Calculated properties

bare Ru(0001) slab, reaction Ru(tmm)(CO)3 → C7H5O3Ru* + H* (by C-H scission; Ru(tmm)(CO)3 = tricarbonyl(trimethylenemethane)ruthenium) at a full inhibitor layer of butanethiol (bound by BuSH → C4H9S* + ½ H2; 5.7 per nm²), less one molecule per cell,, 1.57 nm² cell; r2SCAN+rVV10 (remark: an unconfirmed saddle); C–H distance of the forming or breaking bond in the activated complex 1.51 Å; H–Ru distance of the forming or breaking bond in the activated complex 1.62 Å; C–Ru distance of the forming or breaking bond in the activated complex 2.14 Å
OH-terminated amorphous HfO2 (6.7 OH nm⁻²), reaction O-H* + MoF6 → O-MoF5* + HF (with that O pulled off the surface), 1.19 nm² cell, gas at 10 Pa; transition-state theory on rev-vdW-DF2//r2SCAN+rVV10 (remark: this method missed its lab check on sticking probabilities; a higher saddle may lie on the way; a lower path may exist; includes a rearrangement of the surface; one patch of a glass that a learned potential made; other bonds change too; with estimated vibrations); Arrhenius parameter Ea for the rate constant from the adsorbed state at 250 °C 0.82 eV; base-10 logarithm of the unimolecular rate constant from the adsorbed state in s⁻¹ at 250 °C 4.4
indium phosphide (space group F-43m), in tension along [111], other stresses relaxed; r2SCAN; ε_trans along [1-10] at ε_axial = +15% -2.0 %; ε_trans along [1-10] at ε_axial = +16.4% -2.0 %; ε_trans along [1-10] at ε_axial = +17.5% -2.0 %; ε_trans along [1-10] at ε_axial = +18.8% -1.9 %; ε_trans along [1-10] at ε_axial = +20% -1.8 %
SiOCH, modeled as methylated amorphous SiO2 with 2.8 Si-CH3 and 1.4 OH per nm², RuO4 adsorbed on a full inhibitor layer of pivalic acid (bound by tBuCOOH + OH* → C5H9O2* + H2O; 0.7 per nm²), 1.45 nm² cell; transition-state theory on r2SCAN+rVV10 (remark: not checked against measurements; one patch of a glass that a learned potential made; the slab may have a lower form; with estimated vibrations); Arrhenius parameter Ea of molecular desorption at 250 °C 0.50 eV; log10 of the frequency factor for molecular desorption in s⁻¹ at 250 °C 15.4; log10 of the first-order rate constant for molecular desorption in s⁻¹ at 150 °C 9.4; log10 of the first-order rate constant for molecular desorption in s⁻¹ at 250 °C 10.6; log10 of the first-order rate constant for molecular desorption in s⁻¹ at 350 °C 11.3
solid Zr(C11H19NSi)Cl2 (C11H19NSi has SMILES CC(C)(C)[N-][Si](C)(C)c1ccc[cH-]1), molecular crystal, space group P-1, 2 formula units per primitive cell, hypothetical packing copied from the Ti analogue, an ordered model of a disordered crystal; r2SCAN+rVV10//rev-vdW-DF2 (remark: the same calculation in rev-vdW-DF2 missed its lab check on differences between like compounds); static-lattice sublimation energy 106.2 kJ/mol; enthalpy of sublimation at 298 K, estimated as the static sublimation energy minus 2RT 101.2 kJ/mol
Si2H6(ads) → 2 SiH3(ads) on Cu(111); rev-vdW-DF2 (remark: this method missed its lab check; it probably has a faster way to split); transition-state energy relative to the gas-phase reactant -0.91 eV
amorphous oxide with a metal composition of In:Ga:Zn = 5:1:6, O atom (bonded to 2 In and 2 Zn; 3.08 Å from the defect) at interstitial H (charge +1; as a hydroxyl; nearest metals Zn at 2.2 Å, Zn at 2.5 Å, In at 2.6 Å, In at 2.7 Å and Ga at 2.9 Å); r2SCAN (remark: not checked against measurements; a learned potential made the glass; without the cell's charged background, about 0.2 eV higher per unit of positive charge; with the core hole its sign may differ); initial-state oxygen 1s core-electron binding energy minus its mean value in the film without defects -0.16 eV; defect-induced initial-state shift in the O 1s binding energy of the same atom 0.22 eV
HF2⁻-induced splitting of the Si–N bond of the water-solvated silicon nitride cluster Si(NHSiH3)2(NH2)-NH2, 3 further explicit waters, etchant at 1 mol/L, associative path; LC-ωPBE-D3(BJ)/SMD//B3LYP-D4 (remark: this method missed its lab check; the change with temperature is unreliable; ωB97M-V's Si-N barriers are far below those from measured etch rates); common logarithm of the transition-state theory (TST) rate per bond per second in 1 molar etchant at 80 °C 6.0
hydrogenated amorphous SiC with 42 atomic percent hydrogen (simulated as Si40C44H60), reaction Si-Si + NH3 → Si-NH2 + H-Si of one molecule with one Si-Si bond, at one 2.31 Å bond picked as typical, with the attacked Si bonded to 1 H, 2 C and 1 Si, and the leaving Si to 2 C and 2 Si at angles of 103°, 113° and 114° to the bond; r2SCAN on r2SCAN+rVV10 geometries (remark: barely checked against measurements; the glass is a bond-switching model; other bonds change too; probably about 0.2 eV too low, to judge by coupled cluster on molecules); ΔE‡ (relative to the separated gas molecule and glass) 3.16 eV; activation energy Ea from the lowest-energy pre-reaction state at the bond 3.00 eV
zirconium nitride (space group Fm-3m), random distribution of Si on the Zr sublattice, 12.0 per 100 lattice sites, or 24% of the Zr sites; LDA on PBEsol geometries (remark: the lattice partly rebuilt itself on relaxing); density of states at the Fermi level 0.31 states/(eV atom)
bare TiN(100), ordered monolayer of the amine C8H19N (R-NH2 → RNH2*, R = octyl), 3.2 molecules per nm², 2 per cell; optB88-vdW on rev-vdW-DF2 geometries (remark: this kind of calculation missed its lab check; such changes were mostly too negative; noisy by about 0.05 eV); coating-induced work function change -1.44 eV
the gas-phase dissociative ionization e⁻ + SnMeBr2 → SnMeBr + Br⁺ + 2 e⁻; ωB97M-V//ωB97X-D3(BJ) (remark: not checked against measurements); thermochemical reaction threshold ΔE(0 K) 13.64 eV